Calculated properties

The band of the bend of SiH bonded to two Cl and Ge (the higher in wavenumber of 2 such; one mode per cell) at the reacting site after the step SiH2Cl2(g) → SiHCl2* + H* (at the two atoms of one dimer (bare Ge and bare Ge)) on clean, 2×1-reconstructed (001) face of germanium (cell area 2.6 nm²) was studied in r2SCAN+rVV10 (remark: the product may have lower forms), where its harmonic wavenumber equals 779 cm-1.

Within HSE06-D3(BJ)//r2SCAN+rVV10 with a CCSD(T) cluster correction, the etch step (*O)SiF(CH3)2 + HF(g) + H2O(g) → *OH + H2O(g) + SiF2(CH3)2(g) (HF breaking the last Si-O back bond, with H2O as the proton's relay) on single-silanol-terminated (101) surface of α-cristobalite SiO2 with a hydroxyl density of 4.9 nm⁻² (1.63 nm² surface cell) (remark: not checked against measurements) is found to have a co-adsorption energy of both molecules before reaction (negative if bound) of -1.21 eV, a reaction energy (from the separated reactants to the separated products) of 0.07 eV, a reaction energy (from the separated reactants to the adsorbed products, before desorption) of -1.15 eV and a desorption energy of both gaseous products of 1.21 eV.

interstitial-type H defect near the interface of an orthorhombic Hf0.5Zr0.5O2(100) layer on non-crystalline Al2O3 (3.5 Å from interface 1 in a-Al2O3, bonded to 1 O for q = +1 and to 2 Al for q = -1) was studied in TASK (remark: one site in one model; one charge is only metastable; its depth differs with its charge; the same calculation in HSE06 missed its lab check), where its transition level above valence band of orthorhombic Hf0.5Zr0.5O2 (+1/0) equals 5.29 eV.

The recoil ejection of CuCl from the surface of initially bare Cu(111), then modified (added Cl: 9.1 per nm²) (kick along the outward normal to the group CuCl as a whole with ligands that it shared with its neighbours, which has 9 Cu-Cu, 2 Cu-Cl and 2 Cl-Cu bonds to the surface and whose Cu lies 1.60 Å below the highest atom, 0.66 nm² cell at 0 K, one trajectory after a recoil of 5.297 eV) was studied in r2SCAN molecular dynamics, where its kinetic energy of the CuCl along the normal (at 16.43 fs) equals 4.68 eV, its kinetic energy of the CuCl along the normal (at 33.85 fs) equals 3.70 eV, its kinetic energy of the CuCl along the normal (at 54.49 fs) equals 3.16 eV, its kinetic energy of the CuCl along the normal (at 76.49 fs) equals 2.85 eV, its kinetic energy of the CuCl along the normal (at 97.16 fs) equals 2.46 eV and its kinetic energy of the CuCl along the normal (at 120.81 fs) equals 1.97 eV.

Within HISS, a Si dangling bond (backed by three C) near the interface of SiO2 on 4H-SiC(1-100) (0.2 Å into the 4H-SiC from interface 1, total charge 0, reaction: Si• + H2O → Si-OH + H) (remark: one path at one site in one model; the products have a lower arrangement; not checked against measurements) is found to have a reverse barrier of 0.88 eV and a reaction energy (final less initial state) of 0.52 eV.

Within rev-vdW-DF2//r2SCAN+rVV10, the etch step Cl2(g) → Cl (held as an anion, near the surface but with no covalent bond to it) + Cl (on the site's own Si and its neighbour Si), with the surface's Si-Si parted (the first reaction of Cl2 near the Si-Ge back bond of (*Ge)(*Si)(*SiCl)SiCl; Ge in place of one of the site's Si neighbours) on Cl-Si(100) surface (2×1, 1 Cl on each dimer atom) (1.18 nm² surface cell) (remark: not checked against measurements) is found to have an adsorption energy before reaction (negative if bound) of -0.18 eV and a reaction energy (from the separated reactants to the product) of -0.22 eV.

Within r2SCAN, an O atom (bonded to 1 In and 3 Zn; 3.88 Å from the defect) at interstitial H (charge +1; as a hydroxyl; nearest metals Zn at 2.3 Å, In at 2.5 Å, In at 2.5 Å, In at 2.7 Å and In at 2.8 Å) in amorphous In-Zn oxide (In:Zn = 1:3) (remark: not checked against measurements; a learned potential made the glass; without the cell's charged background, about 0.2 eV higher per unit of positive charge; with the core hole its sign may differ) is found to have an initial-state O 1s binding-energy shift (relative to its element's mean in the defect-free film) of 0.05 eV and an initial-state O 1s binding-energy shift (relative to the same atom without the defect) of 0.24 eV.

O_i near the a-Al2O3/a-SiO2 interface (at a depth of 0.7 Å in amorphous SiO2 from interface 2, first shell of 1 Al + 1 Si for defect charge +1 and 1 Al + 1 Si for -2) was studied in HSE06 (remark: one site in one model; the defect moves or rebonds away from this site; its depth differs with its charge; this method missed its lab check), where its transition level above valence band of amorphous Al2O3 (0/-1) equals 1.86 eV, its transition level below conduction band of amorphous Al2O3 (0/-1) equals 3.58 eV, its transition level above valence band of amorphous SiO2 (0/-1) equals 2.34 eV, its transition level below conduction band of amorphous SiO2 (0/-1) equals 5.13 eV, its transition level above valence band of amorphous Al2O3 (-1/-2) equals 2.12 eV and its transition level below conduction band of amorphous Al2O3 (-1/-2) equals 3.31 eV.

FE Hf0.5Zr0.5O2(001) (Pca2_1) between Si-terminated CoSi2(001) plates with no voltage across them (8 cation planes thick, ordered alloy, fluorite-type CoSi2 strained to fit the film, abrupt single-domain model, polarization counted from cubic fluorite, with 1/2 O removed for each outermost cation at its top interface, polarized away from the top interface, planes counted from the interface that the polarization points away from) was studied in r2SCAN+rVV10 (remark: not checked against measurements; the electrode is strained by up to 5.1%), where its mean cation Bader charge in cation plane 7 equals 2.66 e and its mean cation Bader charge in cation plane 8 equals 2.31 e.

Ru(EtCp)(dmpd) adsorbed on Ru(10-15) precovered with 5.9 NH per nm² (1.69 nm² cell, dmpd: 2,4-dimethylpentadienyl) was studied in rev-vdW-DF2 (remark: the layer rearranges into a higher form than its reference, and a lower one may exist; the search may have missed a lower arrangement of the layer), where its net Bader charge on the adsorbate equals -0.41 e, its work function change on adsorption equals -0.34 eV and its highest harmonic wavenumber of the adsorbate equals 3127 cm-1.

a free-standing (110) film of 6 cation layers cut from rutile (P42/mnm) TiO2 (2×1 cell, bare, doped with 2 Y for Ti and 1 O vacancy per 38 Å² cell, dopants in the outermost cation layer) was studied in r2SCAN+rVV10 (remark: not checked against measurements; includes a lasting rearrangement of the host), where its solution energy (taking up bixbyite Y2O3 and giving off rutile TiO2) equals 0.375 eV per Y and its change on doping in the vacuum-level step (face near the dopants minus far face) equals -0.58 eV.

Within r2SCAN, Fe substituting for Si at the C-core basal-plane 90° Shockley partial in carborundum (P6_3mc) (4H polytype, Burgers vector 1/3⟨1-100⟩, line along ⟨11-20⟩, glide plane (0001), core structure: glide set, with the double-period reconstruction, one defect per 12.3 Å of line) is found to have a distance from Fe to its nearest atom (in the bulk, charge -1) of 2.00 Å, a Löwdin charge of Fe (in the bulk, charge -1) of 1.37 e and a Hirshfeld moment of Fe (in the bulk, charge -1) of 3.66 μB.

Within RPBE//rev-vdW-DF2, Si3H8 adsorbed on Si-terminated TaSi2(10-12) precovered with 7.9 CH3O per nm² (1.53 nm² cell) (remark: the layer has a lower arrangement that the search missed; the search may have missed a lower arrangement of the layer; may include a further rebuilding of the surface; a rough estimate, and no saddle; the path's top lies elsewhere) is found to have an energy to press the molecule through the layer, relative to the gas of 3.65 eV.

the dissociation of adsorbed CCH2NH2 into adsorbed CCHNH2 and H on the Co/Si-terminated CoSi2(110) surface was studied in optB88-vdW//rev-vdW-DF2 (remark: not checked against measurements), where its reaction energy (each species adsorbed separately) equals 0.11 eV.

Within harmonic transition-state theory on r2SCAN+rVV10//rev-vdW-DF2, the reaction Ti(N(CH3)2)4* → Ti(CH3NCH2)(N(CH3)2)3* + H* on Si-terminated C54-TiSi2(111) precovered with 5.5 I per nm² (surface cell area 1.82 nm²) (remark: the same calculation in rev-vdW-DF2 missed its lab check on clean surfaces' barriers; the barrier may be too high, as the path starts above the reactants' lowest state; may be too fast, as any rise to the separated fragments isn't counted) is found to have a log10 of the forward rate constant in s⁻¹ (200 °C) of 5.1, a log10 of the forward rate constant in s⁻¹ (300 °C) of 6.3 and a log10 of the forward rate constant in s⁻¹ (400 °C) of 7.2.

Within ωB97M-V/SMD//B3LYP-D4, the first intermediate in the aqueous oxidation of the Si-H bond of SiH(OH)2-H by peracetic acid (3 further explicit waters, etchant at 1 mol/L, multistep oxidation; at this point: adduct) is found to have a Si-H Wiberg bond order (bond to the leaving group) of 0.84, an intrinsic atomic orbital charge on the central Si of 1.34 e and an intrinsic atomic orbital charge on the leaving H of -0.22 e.

Sn at the coincidence interface of Cu(111) with Mo(110) (most stable site, one solute atom per 1.11 nm², matched at 10:8 surface cells, rotated by 5.3°, Mo strained by 0.3% and -1.7%) was studied in r2SCAN (remark: an idealized interface, with no sites tried inside the Mo), where its shortest Sn-Cu distance from the solute equals 2.58 Å, its shortest Sn-Mo distance from the solute equals 2.76 Å, its Bader charge of the Sn solute equals 0.17 e and its Voronoi volume of the Sn solute equals 13.7 Å³.

A Zn atom (bonded to 5 O at 1.94 to 2.16 Å) in gallium zinc oxide (amorphous, 1 Ga per 1 Zn) (undefected host, quenched structure no. 8) was studied in r2SCAN with semicore states (remark: such values missed their lab check; a learned potential made the glass), where its quadrupole coupling C_Q of ⁶⁷Zn equals 19.8 MHz.

Within LC-ωPBE-D3(BJ)/SMD//B3LYP-D4, H3PO4-mediated Hf–O bond scission in the HfO2 model cluster Hf(OH)F2-OHf(OH)3 in water (3 addl. explicit H2O, 1 M etchant, alt. path (not lowest found), ligand association at the metal first) (remark: this method missed its lab check; the metal has fewer neighbors than in many solids, so may react far more easily than its film; the metal may hold too few waters; ωB97M-V's barriers on metals are below measured ones; forms with a further bridge, which can be much lower, were left out) is found to have a Gibbs energy barrier at 25 °C (largest rise from the reactants or any minimum reached first) of 59.1 kJ/mol.

The reaction Ti* + 4 CH3COOH(g) → Ti vacancy holding 4 H + Ti(CH3COO)4(g) at a top Ti atom (originally bonded to 5 O) on adsorbate-free anatase TiO2(101) (1.55 nm² surface cell) was studied in HSE06-D3(BJ)//r2SCAN+rVV10 (remark: r2SCAN+rVV10 missed its lab check on which materials etch; the last uptake includes an O atom's return to its site), where its overall reaction energy per atom removed equals -0.44 eV.

Within DD-PBE0 on r2SCAN geometries, Ga interstitial in a-Ta2O5 (lowest-energy site per supercell, averaged over supercells) (remark: not checked against measurements; a learned potential made the glass; a charge between them is left out, as it didn't stay on the guest) is found to have a transition level above valence band (+3/+1) of 3.87 eV.

Within harmonic transition-state theory on rev-vdW-DF2, the reaction Mo(CH2CHCH2)Cp(CO)2* + O* → Mo(CH2CHCH2)(CO)2* + cyclo[CH(O)CHCHCHCH]* on Mo(321) (remark: this method missed its lab check on barriers; an adsorbate's ring lies on the surface, and has nearly left its metal; the barrier may be far too high, as the path may not begin at the reactant's lowest pose; only an estimate, as no saddle converged) is found to have a log10 of the forward rate constant in s⁻¹ (200 °C, per site at unit coverages) of -12.6, a log10 of the forward rate constant in s⁻¹ (300 °C, per site at unit coverages) of -8.2 and a log10 of the forward rate constant in s⁻¹ (400 °C, per site at unit coverages) of -5.1.

The band of the bend of NH bonded to three Al (the 3rd highest in wavenumber of 3 such; 2 modes per cell) at the reacting site after the step N-H* + N-Hf(NH2)3* → (N)2Hf(NH2)2* + NH3 (earlier: HfCl4 binds at N-H and loses Cl as HCl, then NH3 replaces the grafted group's Cl with NH2, releasing HCl (three times)) on NH2/H-terminated AlN(10-10) (one NH2 on each surface Al, one H on each surface N) (cell area 0.9 nm²) was studied in rev-vdW-DF2 (remark: not checked against measurements; the product may have lower forms), where its infrared intensity (per cell, field normal to the surface) equals 40 km/mol.

WBr5* on N(CH3)2-precovered Si-terminated t-WSi2(112) (3.2 N(CH3)2 per nm²) (surface cell area 1.24 nm²) was studied in rev-vdW-DF2, where its shortest bond from adsorbate W to surface Si equals 2.46 Å, its shortest bond from adsorbate Br to surface Si equals 2.48 Å, its shortest bond from adsorbate Br to surface W equals 2.96 Å and its longest W-Br bond length within the adsorbate equals 2.66 Å.